Calculated properties

[DFT (r2SCAN)] the Σ9 (221)[1-10] symmetric tilt grain boundary in bcc Ta (remark: not checked against measurements; may depend on the cell's size): W_sep referenced to bulk-cut surfaces after relaxation = 4.41 J/m^2
[DFT (r2SCAN)] Σ33 (554) symmetric [1-10] tilt grain boundary in fcc aluminum (remark: not checked against measurements): W_sep referenced to bulk-cut surfaces after relaxation = 1.52 J/m^2, ideal brittle fracture energy of the perfect lattice on the GB planes = 1.97 J/m^2
[DFT (r2SCAN)] (20-23)[1-210] STGB in hcp Ti (remark: not checked against measurements; r2SCAN puts another bulk phase lower): W_sep referenced to bulk-cut surfaces after relaxation = 3.28 J/m^2
[DFT (r2SCAN)] fcc Ag Σ9 (771)/(-5-57) [1-10] asymmetric tilt GB (remark: not checked against measurements; a lower structure may exist): W_sep referenced to bulk-cut surfaces after relaxation = 1.60 J/m^2
[DFT (r2SCAN)] Σ99 (557)[1-10] symmetric tilt grain boundary in diamond-cubic C (remark: not checked against measurements; a lower structure may exist): W_sep referenced to bulk-cut surfaces after relaxation = 7.92 J/m^2